Simulation summary

Ti4C2AsSe (P-6m2, #187)
functional: HSE12s+SOC
calculated band gap Eg: 0.00 eV

SrAl2S4 (Cccm), on the lattice of SrAl2Se4
functional: HSE06
calculated band gap Eg: 4.42 eV

Ga3Al2N4P (R3m)
functional: optB88-vdW
calculated band gap Eg: 0.00 eV

Cs6Au2IBr3 (C2, #5)
functional: WC
calculated band gap Eg: 3.31 eV